First-principles data

[r2SCAN+rVV10 with HSE06 band edges] orthorhombic YF3(010) deposited on cubic SnF3(110): barrier height for holes going from YF3 to SnF3 = -2.58 eV, barrier height for electrons going from SnF3 to YF3 = 3.76 eV
[r2SCAN+rVV10 with HSE06 band edges] CsCl-type YAg(111)/cubic Si(111) Schottky contact (remark: this method failed a lab check: a barrier's change between two metals on one substrate): Schottky barrier to the conduction band = 0.212 eV, Schottky barrier to the valence band = 0.904 eV
[r2SCAN+rVV10] monoclinic CoGe(110) on top of hexagonal Ru(0001): work of separation = 4.32 J/m2, minimum interfacial distance = 2.34 angstrom, ΔΦ (CoGe relative to Ru) = -0.252 eV
[r2SCAN+rVV10] cubic RuAl(110) on top of rutile-type RuO2(110): work of separation = 3.09 J/m2, minimum interfacial distance = 1.76 angstrom, ΔΦ (RuAl relative to RuO2) = -0.636 eV
[r2SCAN+rVV10 with HSE06 band edges] WSeS on GeSe (remark: this method failed a lab check: barrier for holes): barrier height for holes going from GeSe to WSeS = 0.870 eV
[r2SCAN meta-GGA] 4H-SiC/a-MgZrO3 interface (remark: a learned potential made the glass): density ρ of the insulating film = 4.39 g/cm^3, electronic contribution to the insulator's dielectric constant = 3.79
[r2SCAN+rVV10] cubic Si(100) on top of tetragonal BaO2(001): work of separation = 5.87 J/m2, minimum interfacial distance = 1.73 angstrom, interface dipole Δ = 3.70 eV
[a dielectric-dependent hybrid + spin-orbit coupling] YInO3/Y0.5Bi0.5Ga0.75Lu0.25O3 on Y0.5Bi0.5Ga0.75Lu0.25O3(001): barrier height for holes going from YInO3 to Y0.5Bi0.5Ga0.75Lu0.25O3 = -0.678 eV, calculated band gap E_g of YInO3 = 4.90 eV, calculated band gap E_g of Y0.5Bi0.5Ga0.75Lu0.25O3 = 4.11 eV
[r2SCAN with HSE06 band edges] NbW/a-HfSiO4 gate stack (remark: a learned potential made the glass; doubtful): Schottky barrier to the valence band = 4.61 eV
[r2SCAN+rVV10] P63/mmc MoSe2(0001) on P-3m1 Ba5Nb4O15(0001): work of separation = 0.385 J/m2, minimum interfacial distance = 3.42 angstrom, interface dipole Δ = 0.355 eV
[r2SCAN+rVV10] tetragonal Zr2Ni(110) on top of face-centered cubic Rh(111): work of separation = 5.68 J/m2, minimum interfacial distance = 2.51 angstrom, ΔΦ (Zr2Ni relative to Rh) = -1.68 eV
[r2SCAN+rVV10 with HSE06 band edges] vertical In2Se3-tet/PtS2 heterostructure of monolayers: barrier height for electrons going from PtS2 to In2Se3-tet = 0.248 eV
[r2SCAN+rVV10] hexagonal MoSe2(0001) on top of cubic PbS(100): work of separation = 0.411 J/m2, minimum interfacial distance = 3.60 angstrom, interface dipole Δ = 0.165 eV
[r2SCAN+rVV10] MAX-phase V2GaC(0001) on top of cubic BeS(110): minimum interfacial distance = 2.35 angstrom, interface dipole Δ = 0.663 eV
[r2SCAN+rVV10 with HSE06 band edges] MoTeS on Mo0.75W0.25S2: barrier height for electrons going from Mo0.75W0.25S2 to MoTeS = -0.623 eV
[r2SCAN+rVV10] vertical PtSSe/PtSTe heterostructure of monolayers: interface binding energy = 14.8 meV Å⁻², interlayer distance = 3.70 angstrom, interface dipole Δ = 0.151 eV
[r2SCAN+rVV10] CaCu5-type ThIr5(10-10) on top of monoclinic HfO2(10-1): minimum interfacial distance = 2.17 angstrom, interface dipole Δ = -0.149 eV
[r2SCAN meta-GGA] La4Mg (I4/mmm): largest atomic magnetic moment = 0.25 μB, magnetization = 0.04 T, magnitude of the spin polarization at the Fermi level = 13 %, energy by which FM order is favored over the best competing order = 19 meV per magnetic atom
[r2SCAN+rVV10] trigonal MgBr2(0001) on top of rhombohedral NaYS2(0001): work of separation = 0.237 J/m2, minimum interfacial distance = 3.20 angstrom, interface dipole Δ = 0.235 eV
[r2SCAN+rVV10 with HSE06 band edges] α-Al(100)/anti-K2NiF4-type Ca4P2O(001) Schottky contact, fit 2 (remark: this method failed a lab check: a barrier's change between two metals on one substrate): Schottky barrier to the conduction band = 0.625 eV, Schottky barrier to the valence band = 1.41 eV
[r2SCAN with HSE06 band edges] Ge(001) covered by TaGe2: Schottky barrier to the conduction band = 0.614 eV, Schottky barrier to the valence band = 0.0384 eV
[r2SCAN+rVV10 with HSE06 band edges] monolayer ZrNCl/As(0001) (remark: this method failed a lab check: a barrier's change between two contacts, against spectra): Schottky barrier to the conduction band = 0.234 eV, Schottky barrier to the valence band = 2.65 eV
[r2SCAN meta-GGA] Fe2MnSi (Fm-3m), (110) surface: surface energy per unit area = 2.29 J/m2
[r2SCAN meta-GGA] Si(001) covered by Ba: interface energy E_int = -0.458 J/m2
[r2SCAN meta-GGA] Zr4BN3 (Pm-3m): exothermicity of the reaction with Mg(s) = 0.00 eV per Mg atom, first-step mass gain due to Mg uptake = 0.0 %
[r2SCAN+rVV10] Mo0.25W0.75Se2 on ZrNI: interface binding energy = 16.2 meV Å⁻², interlayer distance = 3.68 angstrom, interface dipole Δ = 0.0751 eV
[r2SCAN+rVV10] (010) In5P3S3 surface (Pmm2): surface energy per unit area = 0.69 J/m2
[r2SCAN+rVV10] cubic YP(100) on top of cubic InP(110): minimum interfacial distance = 2.72 angstrom, interface dipole Δ = -1.03 eV
[r2SCAN+rVV10] CdP2 (Pna21): density ρ = 4.18 g/cm^3, energy relative to competing phases = -29 meV/atom, cohesive energy per atom = 2.98 eV atom⁻¹ [expt.: density 4.18 g/cm³ (α, single crystal, X-ray)]
[r2SCAN+rVV10] Pm-3m TaIr3(110) on Fd-3m ScNi2(110): work of separation = 5.47 J/m2, minimum interfacial distance = 2.42 angstrom, ΔΦ (TaIr3 relative to ScNi2) = 0.309 eV
[r2SCAN+rVV10 with HSE06 band edges] hexagonal NbSe2(0001)/orthorhombic SiSe2(010) Schottky contact (remark: this method failed a lab check: a barrier's change between two metals on one substrate): Schottky barrier to the conduction band = 1.98 eV, Schottky barrier to the valence band = 0.676 eV
[r2SCAN+rVV10] face-centered cubic Pd(110) on top of cubic La2O3(110), fit 2 (remark: this method failed a lab check: work of separation): work of separation = 1.79 J/m2